1. CF2CCHCCF adsorbed on Al-terminated θ-CuAl2(001): r2SCAN+rVV10//rev-vdW-DF2 (remark: the same calculation in rev-vdW-DF2 missed its lab check) adsorption energy (negative if bound) -4.76 eV, formation energy (against HF(g), CH4(g) and H2(g)) 9.08 eV
2. pyridine adsorbed on Si0.5Ge0.5(100), with OH on each dimer's Si and H on its Ge, on alternate sides of the row, coverage 0.82 per nm², intact: RPBE-D3//r2SCAN+rVV10 (remark: not checked against measurements; one random arrangement of the alloy) adsorption energy (negative if bound) -0.75 eV
3. benzotriazole adsorbed on a free monolayer of MoS2, intact molecule, surface coverage 0.72 nm^-2: HSE06-D3//r2SCAN+rVV10 (remark: not checked against measurements) adsorption energy (negative if bound) -0.85 eV
4. tBuOH adsorbed on Ru(0001), with a quarter layer of O in hcp hollows (2×2), intact molecule, surface coverage 0.99 nm^-2: rev-vdW-DF2 (remark: not checked against measurements) adsorption energy (negative if bound) -1.09 eV
5. SiMe3F adsorbed on hydroxylated α-Al2O3(0001), with 15.3 bridging OH per nm², intact molecule, surface coverage 0.73 nm^-2: r2SCAN+rVV10 (remark: not checked against measurements) adsorption energy (negative if bound) -0.52 eV
6. NH$_{2}$ adsorbate on a clean In$_{0.5}$Ga$_{0.5}$As(110) substrate, intact molecule, surface coverage 0.69 nm^-2: ωB97M-V//r2SCAN+rVV10 (remark: the same calculation in r2SCAN+rVV10 missed its lab check; the alloy is an ordered stand-in) adsorption energy (negative if bound) -1.86 eV
7. HCl adsorbate on a clean NiAl(110) substrate, intact molecule, surface coverage 1.08 nm^-2: r2SCAN+rVV10 (remark: this method missed its lab check) adsorption energy (negative if bound) -0.24 eV
8. C2H2 adsorbed on Al/Rh-terminated RhAl(110): RPBE//rev-vdW-DF2 (remark: the same calculation in rev-vdW-DF2 missed its lab check) adsorption energy (negative if bound) -1.70 eV, formation energy (against CH4(g) and H2(g)) 2.83 eV